DFT results

Crystal, Case, Theory, Remark, Result
"freestanding (100)-oriented ZrO2 thin film 6 cation layers thick, cut from the ferroelectric orthorhombic Pca2_1 phase", "polar axis c, 1×2 cell, bare, doped with 1 Zn for Zr and 1 O vacancy per 51 Å² cell, dopants in the outermost cation layer", LDA on r2SCAN+rVV10 geometries, not checked against measurements, solution energy for uptake of wurtzite ZnO and release of monoclinic ZrO2 -0.198 eV per Zn; E_vac offset change vs. undoped film (dopant-side face − far face) 0.05 eV
"slab model of the tetragonal Hf0.5Zr0.5O2 (101) surface (P42/nmc, free-standing, 6 cation layers)", "indexed on a 3.6 × 3.6 × 5.2 Å cell, Hf and Zr in alternate planes, bare, doped with 1 Zn for Hf and 1 O vacancy per 45 Å² cell, dopants in the middle layers", r2SCAN on r2SCAN+rVV10 geometries, not checked against measurements; the doped film is only metastable; includes a rearrangement of a face, solution energy for uptake of wurtzite ZnO and release of monoclinic HfO2 1.373 eV per Zn; magnitude of the doping-induced change in the vacuum-level step 0.23 eV